First-principles data

compound & symmetry & system & functional & remark & result \\
\hline
Y$_{3}$LaP$_{4}$ & I4/mmm & (1 0 0) facet, 11.6 Å thick film & DFT-PBE & doubtful & average DOS within approximately ±0.2 eV of the Fermi level 0.055 states/eV per atom \\
Nb$_{2}$YLaO$_{8}$ & C2 & - & DFT (r2SCAN) & doubtful: it includes the strain energy of another functional's geometry & ΔH$_{f}$ -3.37 eV atom⁻¹ \\
ordered Ge$_{0.5}$Si$_{0.5}$O$_{2}$ & Pmmm & - & MACE-MPA-0 (machine-learned potential) & - & volume per atom 8.9 Å³ per atom \\
SiWO$_{4}$ & P-4m2 & - & rev-vdW-DF2 & - & lattice parameter a 2.947 Å; c-axis length 8.444 Å; mass density 6.247 g/cm³; mean nearest-neighbor separation 1.795 Å; average nearest-neighbor distance around W (CN = 4) 1.918 Å \\